Computed values

crystal	space group	case	functional	remark	result
Ru(0001)-p(2×2)-O (θ = 1/4, hcp sites)	-	C atom (bonded to 3 H and C; C-C 1.52 Å) of intact adsorbed SiMe3(NEt2), 0.99 nm⁻² coverage	RPBE ΔSCF on r²SCAN+rVV10 geometries	not checked against measurements; the hole is probably overscreened in this small cell	core-level C 1s binding-energy shift (relative to C bonded to 3 H and C in gaseous SiMe3(NEt2), after adding the adsorbate-free surface's work function) -0.09 eV
low-density amorphous InGaZnO4 (5.24 g/cm³)	-	In atom (bonded to 5 O at 2.08 to 2.30 Å), pristine structure from quench run 5	r²SCAN with semicore states	such values missed their lab check, which had only other elements; a learned potential made the glass	C_Q(¹¹⁵In) -200 MHz
amorphous Si3N4 with 4.3 NH2 and 4.3 NH per nm²	-	reaction Hhfac → hfac* + H* (by O-H scission, opening one of the surface's Si-N bonds; Hhfac = hexafluoroacetylacetone (enol)), 1.16 nm² cell	r²SCAN+rVV10	not checked against measurements; its edge-sharing tetrahedra may be unusually reactive; one patch of a glass that a learned potential made; the slab has a lower form	ΔE_rxn (separated reactants → adsorbed products) -0.87 eV
EtCpH adsorbed on α-cristobalite SiO2(101) with 4.9 single silanols per nm²	-	coverage 0.61 × 10¹⁴ cm⁻², molecular state	r²SCAN+rVV10	-	shortest non-bonded adsorbate C to surface H distance 2.10 angstrom
Rh	Fm-3m	adsorbed atomic O on the (111) surface, unreconstructed, with the B step (close-packed, with a triangular microfacet), on the vicinal (332) surface with terraces 12.3 Å wide, one O per 8.0 Å of step, with O at the step, bonded to 2 Rh of the step's edge and 1 Rh of the step's foot	DFT-PBEsol	not checked against measurements; on a coarse k-mesh; may be a saddle	energy relative to the most stable step site 0.46 eV
the gas-phase dissociation GaF2(OH)⁺ → GaF(OH) + F⁺	-	-	ωB97M-V//ωB97X-D3(BJ)	not checked against measurements	energy of dissociation at 0 K 10.75 eV
gaseous WCl3(NH2)	-	name: amidotrichlorotungsten	binary-encounter-Bethe (BEB) theory on Hartree-Fock orbitals with an ωB97M-V threshold	not checked against measurements; Hartree-Fock's electronic state may differ from DFT's	electron-impact TICS at 8 eV 0.0108 Å²; electron-impact TICS at 10 eV 0.204 Å²; electron-impact TICS at 12 eV 0.466 Å²; electron-impact TICS at 15 eV 1.91 Å²; electron-impact TICS at 20 eV 5.73 Å²; electron-impact TICS at 30 eV 10.8 Å²
dissociation of MoCl2Br into MoCl2 and Br in the gas phase	-	-	r²SCAN-D4//ωB97X-D3(BJ)	not checked against measurements	bond strength (BDE, 0 K) 3.45 eV
the reaction SiH3Cl* → SiH3* + Cl* on Si-terminated Mo3Si(110)	-	-	harmonic transition-state theory on optB88-vdW//rev-vdW-DF2	the same calculation in rev-vdW-DF2 missed its lab check on barriers	log10 of the forward rate constant in s⁻¹ at 200 °C 10.1; log10 of the forward rate constant in s⁻¹ at 300 °C 10.6; log10 of the forward rate constant in s⁻¹ at 400 °C 10.9; log10 of the reverse rate constant in s⁻¹ at 300 °C, per site at unit coverages 11.1; log10 of the reaction probability per gas-surface collision at 300 °C 0.0
4H-SiC	P63mc	interstitial C, in its lowest form at each charge	DFT-HSE06	not checked against measurements	ΔE_form at ε_vol = -1.5% (hydrostatic), q = +1, EF at VBM 259 meV; ΔE_form at ε_vol = +1.5% (hydrostatic), q = +1, EF at VBM -252 meV; change in defect formation energy at -2% biaxial strain in the (001) plane for charge state +1, with the Fermi level at the VBM 707 meV; change in defect formation energy at +2% biaxial strain in the (001) plane for charge state +1, with the Fermi level at the VBM -546 meV; change in defect formation energy at -1% strain under uniaxial stress along [100] for charge state +1, most favorable orientation, Fermi level at the VBM 127 meV; change in defect formation energy at +1% strain under uniaxial stress along [100] for charge state +1, most favorable orientation, Fermi level at the VBM -170 meV
gaseous IrCp(NMe3)⁻	-	doublet, rearranged, anion of: (cyclopentadienyl)(trimethylamine)iridium	ωB97X-D3(BJ)	-	zero-point vibrational energy 5.567 eV
gaseous ZnMe2(py)⁻	-	doublet, anion of: dimethyl(pyridine)zinc	ωB97X-D3(BJ)	-	central atom–ligand distance d(Zn–C) 2.021 angstrom; distance between the zinc and nitrogen atoms 2.019 angstrom; carbon–zinc–carbon angle 137 degrees; C-Zn-N bond angle 111 degrees